Calculated properties

compound  symmetry  system  functional  remark  result
OH⁻-induced splitting of SiF<sub>3</sub>-NHSi(CH<sub>3</sub>)<sub>3</sub> (SiCN model cluster) at its Si–N bond under aqueous conditions  -  associative pathway, 3 additional explicit waters, etchant concentration 1 mol/L  r2SCAN-D4/SMD//B3LYP-D4  this method missed its lab check  Gibbs energy of the fourth transition state relative to the separated reactants (Si-N breaks, 25 °C) -27.2 kJ/mol; Gibbs energy of the product complex relative to the separated reactants (25 °C) -85.7 kJ/mol
bare Co(0001) surface  -  surface Co atom (bonded to 9 Co, and to C and O of the adsorbate; 0.1 Å above the adsorbate-free surface's top heavy atom) beside intact adsorbed acetone, 1.19 nm⁻² coverage  RPBE ΔSCF on r2SCAN+rVV10 geometries  about the mean of a spin-split line  core-level Co 2p3/2 binding-energy shift (relative to the substrate's own line) -0.02 eV
hexagonal AlN (P63mc) in which Se substitutes for 1.39% of the N (dopant concentration 6.7×10²⁰ cm⁻³)  -  neutral dopant array, unrelaxed cell (undoped r2SCAN lattice), site symmetry m, SOC off  LAK on r2SCAN geometries  not checked against measurements; one dopant per cell can't show mixed charge states  number of free carriers per dopant in the host's bands 0.00
elementary step N<sub>2</sub>* → 2N* on the Rh(100) surface  -  -  RPBE//rev-vdW-DF2  not checked against measurements  reaction energy (each species adsorbed separately) -0.34 eV
H-terminated Ge(111) (one H per surface Ge atom)  -  etch step H(g) → H (on the site's own Ge), with the surface's Ge-Ge (the named bond) parted (the first reaction of H• near the Ge-Ge back bond of (*Ge)2GeH2; once the site has reacted with 1 H2), cell area 1.25 nm²  HSE06-D3(BJ)//r2SCAN+rVV10  not checked against measurements  reaction energy (from the separated reactants to the product) -1.24 eV
Zn at the Σ19 (331)[1-10] symmetric tilt CSL boundary in fcc Cu  -  substituted for Cu, areal solute concentration 0.9 atoms/nm²  PBEsol + Landauer transport  the same calculation in r2SCAN missed its lab check on pure metals' clean boundaries; may not be converged  specific resistance added to the clean boundary's 0 fΩ m²; specific resistance 0.252 fΩ m²; mean electron reflection probability 22.6 %; Landauer conductance per area 0.8963 ×10¹⁵ S/m²
Ru  P63/mmc  cleavage through a sheet of Co on Ru sites in the (0001) plane, 15.79 Co per nm² or 1 per primitive cell of the plane, neutral cell, cut between atomic planes 2.13 Å apart  r2SCAN+rVV10 on r2SCAN geometries  not checked against measurements  relaxed work of separation (both faces together) 5.49 J/m²
bare Pd(111) surface  -  surface Pd atom (bonded to 9 Pd, and to Cl of the adsorbate; level with the adsorbate-free surface's top heavy atom; one of 6 alike) beside reacted Cl2 (split into 2 × Cl (on Pd)), 0.95 nm⁻² coverage  r2SCAN+rVV10  other products may be lower  shortest bond length Pd-Pd 2.70 Å; longest bond length Pd-Pd 2.90 Å; bond length Pd-Cl (to the adsorbate) 2.43 Å
corundum (Al<sub>2</sub>O<sub>3</sub>)  -  Zr-H pair (Zr<sub>Al</sub>–H<sub>i</sub>), charge +1, spin 1/2, about C1 symmetry, nucleus: Zr with 1 H at 1.93 Å and 6 O at 1.99 to 2.14 Å, part of the defect, 1.93 Å from the atom with the most spin  HSE06  this charge is never the stable one  net f spin on the atom (in its PAW sphere) 0.003 electrons
NH<sub>2</sub>- and H-passivated Si(100)-2×1 (one of each per dimer, NH<sub>2</sub> lining one side of the row and H the other)  -  surface N atom (bonded to 2 H and Si, and to Si of the adsorbate; donating an H bond to I, donating an H bond to N; level with the adsorbate-free surface's top heavy atom) beside reacted SiH2I2 (split into H2ISi (on N) and I (with no bond to the surface)), 0.85 nm⁻² coverage  r2SCAN on r2SCAN+rVV10 geometries  other products may be lower  Bader charge of N (ground state) -1.83 e; Bader charge of N (with the core hole, counting its charge) -1.61 e
4H-SiC  P63mc  Al on Si's site next to C on Si's site, 4H polytype, charge 0, spin 1/2, on the quasi-cubic site of Si and the quasi-cubic site of Si, about C1 symmetry, nucleus: Al with 4 C at 1.95 to 2.16 Å, part of the defect, 2.16 Å from the atom with the most spin  HSE06  the isotropic part lacks core polarization  principal ²⁷Al hyperfine value (smallest in size) -22.6 MHz; principal ²⁷Al hyperfine value (middle in size) -58.3 MHz; principal ²⁷Al hyperfine value (largest in size) -59.3 MHz
A-type La<sub>2</sub>O<sub>3</sub>  -  substitutional Sb impurity at the La site (Sb<sub>La</sub>), net spin moment: 0 μB for charge +2, 1 μB for charge +1, metastable defect configuration for charge +2  r²SCAN  one charge is never the lowest (negative U); such values missed their lab check  emission width at 0 K (electron capture at charge +2) 0.54 eV
a-InGaO (In:Ga = 1:2)  -  Ga atom (bonded to 4 O; 2.50 Å from the defect) at interstitial H (charge -1; as a hydroxyl; nearest metals Ga at 2.4 Å, Ga at 2.4 Å, Ga at 2.5 Å, In at 2.6 Å and Ga at 3.1 Å)  HSE06 on r2SCAN geometries  such values missed their lab check; a learned potential made the glass; metals trap two of the electrons, and in HSE06 such forms are almost never as stable as charge +1; includes a lasting rearrangement of the glass  quadrupole coupling C_Q of ⁷¹Ga 14.3 MHz
hydroxylated α-cristobalite SiO<sub>2</sub>(101) with 4.9 single silanols per nm²  -  reaction CoCp(CO)2 → Co(C5H5)(CO)* + CO (neutral ligand's displacement), 1.63 nm² supercell  ωB97M-V//r2SCAN+rVV10  not checked against measurements  adsorption energy before reaction (negative if bound) -0.74 eV; reaction energy (from the separated reactants to the separated products) 0.87 eV; reaction energy (from the separated reactants to the separated products, at the best site found) 0.83 eV; reaction energy (from the separated reactants to the adsorbed products, before desorption) 0.83 eV; desorption energy of the gaseous product 0.03 eV
amorphous oxide with a metal composition of In:Ga:Zn = 2:1:1  -  nearest metal to an H on metal at an O vacancy holding two H (charge 0)  r²SCAN  such values missed their lab check, which had only other elements; a learned potential made the glass; some sites include a lasting rearrangement of the glass  size of the quadrupole coupling C_Q of ¹¹⁵In (mean over 8 sites where that is In) 254 MHz; size of the quadrupole coupling C_Q of ¹¹⁵In (lowest of 8 sites where that is In) 114 MHz; size of the quadrupole coupling C_Q of ¹¹⁵In (highest of 8 sites where that is In) 379 MHz; scatter (1σ) of the size of the quadrupole coupling C_Q of ¹¹⁵In (over 8 sites where that is In) 86 MHz; size of the quadrupole coupling C_Q of ¹¹⁵In (mean over the 5 sites where it's bonded to 4 O and 1 H) 278 MHz; size of the quadrupole coupling C_Q of ¹¹⁵In (mean over the 3 sites where it's bonded to 5 O and 1 H) 214 MHz
amorphous Si<sub>40</sub>O<sub>40</sub>N<sub>18</sub>C<sub>10</sub>H<sub>14</sub> cell representing SiOCN with 11 at.% H  -  reaction Si-O + H2S → Si-SH + H-O of one molecule with one Si-O bond, attack on Si bonded to 3 O and 1 N, cleaving one typical 1.62 Å bond to O that bridges 2 Si at 120°  rev-vdW-DF2 on r2SCAN+rVV10 geometries  not checked against measurements; the glass is a bond-switching model  energy of the molecule beside the bond before it reacts (relative to the free gas and the empty glass) -0.39 eV